* Zr3Pt5 [P4/mmm, #123], zirconium-site tantalum (14-fold site), 1 out of 12: DFT-HSE06 (remark: doubtful) substitutional energy 0.98 eV
* YVO4 [I41/amd], As substituting for O, 1 in 24: DFT-r2SCAN (remark: doubtful: it includes the strain energy of another functional's geometry) substitutional energy 7.38 eV
* Ge4SSe3 [P2_1, #4], germanium-site silver (site 4 of 4), 1 out of 16: DFT-HSE06 (remark: doubtful: it includes the strain energy of another functional's geometry) substitutional energy 0.87 eV
* Zn3Ga2Ge3N8 [P-4, #81], nitrogen-site phosphorus (next to 1 Ga, 2 Ge and 1 Zn), 1 out of 16: r2SCAN+rVV10 (remark: doubtful: it includes the strain energy of another functional's geometry) substitutional energy 2.14 eV
* CaNiAsN [P4/nmm], Sr substituting for Ca, 1 in 8: DFT-HSE06 substitutional energy 0.24 eV
* Cu4Zn3 [R-3, #148], zinc-site cadmium, 1 out of 12: DFT-HSE06 substitutional energy 0.37 eV
* SbP5 [Cm, #8], phosphorus-site tellurium (site 2 of 5), 1 out of 30: PET-OMat-S+D3(BJ) (machine-learned potential) substitutional energy 0.62 eV
* Ag2HgI4 [P-42m, #111], mercury-site gold, 1 out of 4: DFT-HSE06 substitutional energy 1.70 eV
* RbKSn2Bi2 [P3m1, #156], bismuth-site antimony (site 2 of 2), 1 out of 8: DFT-PBEsol substitutional energy -0.18 eV
* W4Mo [I4/m, #87], molybdenum-site lead, 1 out of 5: DFT-r2SCAN substitutional energy 3.35 eV
* Ag2ZnGeS4 [Pmn21], Cd substituting for Zn, 1 in 4: PET-OMat-S (machine-learned potential) substitutional energy 0.27 eV
* Zn6SeTe5 [Pmm2, #25], zinc-site aluminum (site 1 of 4), 1 out of 12: DFT-PBEsol (remark: doubtful) substitutional energy 1.02 eV
* TiMo3S7Se [Pm], Te substituting for S (site 6 of 7), 1 in 28: r2SCAN+D3(BJ) substitutional energy 1.45 eV
* Y8CP3S4 [R-3m, #166], yttrium-site bismuth (next to 1 C, 2 P and 3 S), 1 out of 16: DFT-HSE06 substitutional energy 4.34 eV
* InGa6P7 [P1, #1], gallium-site germanium (site 2 of 3), 1 out of 12: DFT-r2SCAN (remark: doubtful) substitutional energy 1.99 eV
* Sr3CaAl8 [Cm, #8], strontium-site lanthanum (next to 12 Al, 1 Ca and 3 Sr), 1 out of 9: DFT-HSE06 substitutional energy -0.88 eV
* Hf5Ir3 [P63/mcm], Zr substituting for Hf (8-fold site), 1 in 20: DFT-r2SCAN substitutional energy 0.10 eV
* Ba2BiTaO6 [C2/m], Sr substituting for Ba, 1 in 8: DFT-HSE06 (remark: doubtful: it includes the strain energy of another functional's geometry) substitutional energy 0.06 eV
* CdZn3Te4 [P-4m2], Sb substituting for Te (next to 2 Cd and 2 Zn), 1 in 16: r2SCAN+rVV10+SOC substitutional energy 1.45 eV
* Zr4NiC3 [P6_3/mmc, #194], carbon-site phosphorus (site 1 of 2), 1 out of 18: PET-MAD-S 1.6 (machine-learned potential) substitutional energy -0.14 eV
* PdAu4Ag4 [I4/mmm, #139], silver-site lithium, 1 out of 12: r2SCAN+SOC (remark: doubtful: it includes the strain energy of another functional's geometry) substitutional energy -0.93 eV
* Ga5Al2Sb7 [P1, #1], gallium-site silicon (site 1 of 3), 1 out of 10: r2SCAN+SOC (remark: doubtful: it includes the strain energy of another functional's geometry) substitutional energy 1.60 eV
* NbSe2Br2 [C2/m, #12], selenium-site tellurium (site 1 of 2), 1 out of 20: optB86b-vdW (remark: doubtful: it includes the strain energy of another functional's geometry) substitutional energy 0.48 eV
* orthorhombic MgGeN2, magnesium-site bismuth, 1 out of 8: DFT-PBEsol substitutional energy 5.79 eV